Calculated properties

1. one N atom replacing one O atom in amorphous In-Ga-Zn oxide (In:Ga:Zn atomic ratio 2:1:2), where the host O had one 1.90 Å bond to Ga and three bonds to Zn of 2.05, 2.05 and 2.05 Å: r2SCAN (remark: a learned potential made the glass; not checked against measurements, and a related check on crystals missed; one site in one model) reaction energy of filling the O vacancy (negative if favourable) (from ½N2, charge 0 when empty and -1 when filled, Fermi level at the conduction band minimum) -0.02 eV, reaction energy of filling the O vacancy (negative if favourable) (from ½N2, charge +2 when empty and -1 when filled, Fermi level at the conduction band minimum) 1.20 eV